Simulation summary

Crystal & Symmetry & System & Theory & Result \\
\hline
Rh7Al & Fm-3m & copper substitutional on rhodium (next to 2 Al and 10 Rh), substituted fraction x = 1/28 & HSE06 & density of states within about 0.4 eV of the Fermi level 0.626 states/eV per atom \\
Hf3RhCu2Al3 & P31m & - & r2SCAN+SOC & density of states within about 0.4 eV of the Fermi level 0.568 states/eV per atom \\
CaNi5Al7 & Imm2 & neutral calcium-on-aluminum antisite defect (next to 6 Al and 4 Ni), 26-atom supercell & PBEsol & density of states within about 0.4 eV of the Fermi level 0.512 states/eV per atom \\
CaV4O10 & Pm & W substituting for V (site 1 of 4), 1 in 8 & BEEF-vdW & density of states within about 0.4 eV of the Fermi level 0.184 states/eV per atom; spin polarisation near the Fermi level 30.81 %; net spin moment of the cell 2.399 μB; largest spin moment on one atom 0.898 μB \\
Nb8N & P4_2/mnm & fluorine substitutional on nitrogen, substituted fraction x = 1/4 & PBEsol & density of states within about 0.4 eV of the Fermi level 0.851 states/eV per atom \\
Ti5V3C4 & Cm & neutral Ti vacancy (site 2 of 5), 36-atom cell & HSE06 & density of states within about 0.4 eV of the Fermi level 0.486 states/eV per atom \\
Fe3Ge & Pm-3m & Ni substituting for Ge, 1 in 8 & r2SCAN & density of states within about 0.4 eV of the Fermi level 0.557 states/eV per atom; spin polarisation near the Fermi level -22.74 %; largest spin moment on one atom 2.706 μB \\
Y4BiTe3 & Cmmm & neutral tellurium-on-bismuth antisite defect, 32-atom supercell & PBEsol & density of states within about 0.4 eV of the Fermi level 0.530 states/eV per atom \\
La4AsTe3 & I4/mmm & Cl substituting for Te (site 1 of 2), 16.7% Cl & r2SCAN+rVV10+SOC & density of states within about 0.4 eV of the Fermi level 0.589 states/eV per atom \\
Mg3TlInGa3 & C2 & - & WC & density of states within about 0.4 eV of the Fermi level 0.384 states/eV per atom \\
Mo3Rh5 & Amm2 & neutral vacancy on the molybdenum sublattice (site 2 of 3), 32-atom supercell & HSE06 & density of states within about 0.4 eV of the Fermi level 0.549 states/eV per atom \\
Hf2Zr16Zn3N3 & P-1 & far pair & r2SCAN & density of states within about 0.4 eV of the Fermi level 0.760 states/eV per atom; interaction energy of the pair (negative for attraction) 0.009 eV \\
Zr2AuAg & I4/mmm & indium substitutional on gold, substituted fraction x = 1/8 & PBEsol & density of states within about 0.4 eV of the Fermi level 0.916 states/eV per atom \\
MgPd4Zn2Ga & P4/mmm & - & HSEsol & density of states within about 0.4 eV of the Fermi level 0.248 states/eV per atom \\
FeNi5W2 & I4/mmm & - & TM & density of states within about 0.4 eV of the Fermi level 1.146 states/eV per atom \\
V2P & Pnma & niobium substitutional on vanadium (13-fold site), 12.5% Nb-doped & PBEsol & density of states within about 0.4 eV of the Fermi level 0.787 states/eV per atom \\